Calculations on Ga substituting for Pt (site 2 of 2) in Fe6Pt2PdNi (P4mm) (12.5% Ga) with DFT-r2SCAN yield an electronic density of states near the Fermi level (within about 0.4 eV) of 0.667 states/eV per atom, a spin polarization near E_F of -58.57 %, a total magnetic moment per cell of 78.75 Bohr magnetons and a maximum atom-resolved spin moment of 3.214 Bohr magnetons. With DFT-HSE06, we obtain for neutral rhodium on the molybdenum site in intermetallic MgMoRh2 (#123) (32-site supercell) an electronic density of states near the Fermi level (within about 0.4 eV) of 0.481 states/eV per atom. Calculations on intermetallic Ca2Pt4ZnSn3 (#115) with HISS yield an electronic density of states near the Fermi level (within about 0.4 eV) of 0.404 states/eV per atom. Calculations on neutral interstitial lanthanum in intermetallic La4Pt (#87) (25-site supercell) with HSEsol yield an electronic density of states near the Fermi level (within about 0.4 eV) of 0.924 states/eV per atom. Calculations on a titanium atom occupying a hafnium lattice site (15-fold site) in intermetallic Hf5AlSn2 (#15) (1 in every 20 substituted) with DFT-PBEsol yield an electronic density of states near the Fermi level (within about 0.4 eV) of 0.853 states/eV per atom. With r2SCAN+rVV10, we obtain for a lead atom occupying a tantalum lattice site in MAX-phase GaTa2C (1 in every 16 substituted) an electronic density of states near the Fermi level (within about 0.4 eV) of 0.353 states/eV per atom. With r2SCAN+D3(BJ), we obtain for Sb substituting for Te (site 1 of 4) in Zr2TaNbTe8 (P-3m1) (1 in 24) an electronic density of states near the Fermi level (within about 0.4 eV) of 0.467 states/eV per atom. With r2SCAN+SOC, we obtain for a neutral Hf-on-Pt antisite in MgHfPtZn (F-43m) (32-atom cell) an electronic density of states near the Fermi level (within about 0.4 eV) of 0.556 states/eV per atom. With r2SCAN+SOC, we obtain for hafnium tantalum antimonide (HfTa3Sb4) (#146) an electronic density of states near the Fermi level (within about 0.4 eV) of 0.570 states/eV per atom and an enthalpy of mixing ΔH_mix from the P213 end members HfSb and TaSb of 0.542 meV per atom. Calculations on Si substituting for Ga in Ca2AuGa (Fm-3m) (1 in 8) with DFT-PBEsol yield an electronic density of states near the Fermi level (within about 0.4 eV) of 0.570 states/eV per atom. Calculations on a cadmium atom occupying a silver lattice site in intermetallic Sc2AgAl2 (#127) (1 in every 6 substituted) with DFT-PBEsol yield an electronic density of states near the Fermi level (within about 0.4 eV) of 0.690 states/eV per atom. With DFT-PBEsol, we obtain for neutral molybdenum on the zirconium site (site 2 of 2) in hafnium zirconium molybdenum carbide (Hf2Zr2MoC5) (#160) (30-site supercell) an electronic density of states near the Fermi level (within about 0.4 eV) of 0.291 states/eV per atom. Calculations on Cu substituting for Rh in Zr6RhSn (Pm-3) (1 in 4) with DFT-HSE06 yield an electronic density of states near the Fermi level (within about 0.4 eV) of 0.828 states/eV per atom. With r2SCAN+rVV10, we obtain for a vanadium atom occupying a titanium lattice site in titanium aluminum nitride (TiAlN) (#119) (1 in every 10 substituted) an electronic density of states near the Fermi level (within about 0.4 eV) of 0.474 states/eV per atom. With DFT-HSE06, we obtain for the neutral carbon interstitial in intermetallic InAuCuBi (#156) (36-site supercell) an electronic density of states near the Fermi level (within about 0.4 eV) of 0.310 states/eV per atom. With DFT-PBEsol, we obtain for AuCu4Zn4 (I4/mmm) an electronic density of states near the Fermi level (within about 0.4 eV) of 0.288 states/eV per atom. With DFT-r2SCAN, we obtain for lanthanum palladium copper arsenide (La2PdCu3As4) (#115) an electronic density of states near the Fermi level (within about 0.4 eV) of 0.301 states/eV per atom. With DFT-PBEsol, we obtain for the neutral nitrogen vacancy in titanium gold indium nitride (Ti4AuInN2) (#187) (32-site supercell) an electronic density of states near the Fermi level (within about 0.4 eV) of 0.606 states/eV per atom. With DFT-r2SCAN, we obtain for a neutral O vacancy (site 1 of 2) in Zr8NO3 (C2/m) (36-atom cell) an electronic density of states near the Fermi level (within about 0.4 eV) of 0.478 states/eV per atom. Calculations on a scandium atom occupying a strontium lattice site (site 3 of 4) in intermetallic Sr7Ca3 (#12) (x_Sc = 14.3%) with DFT-PBEsol yield an electronic density of states near the Fermi level (within about 0.4 eV) of 1.518 states/eV per atom. With DFT-HSE06, we obtain for an indium atom occupying an aluminum lattice site (next to 6 Ca and 3 Mg) in intermetallic CaMgAl (#189) (1 in every 9 substituted) an electronic density of states near the Fermi level (within about 0.4 eV) of 0.432 states/eV per atom. With DFT (LDA), we obtain for S substituting for N (site 7 of 8) in Mo5Cr3N8 (P3m1) (12.5% S) an electronic density of states near the Fermi level (within about 0.4 eV) of 0.617 states/eV per atom. With DFT-PBEsol, we obtain for a cadmium atom occupying a zinc lattice site (site 2 of 3) in intermetallic Ca6Zn5Ga (#12) (1 in every 15 substituted) an electronic density of states near the Fermi level (within about 0.4 eV) of 0.605 states/eV per atom. Calculations on copper lead telluride (Cu2PbTe3) (#8) with MS1 yield an electronic density of states near the Fermi level (within about 0.4 eV) of 0.494 states/eV per atom.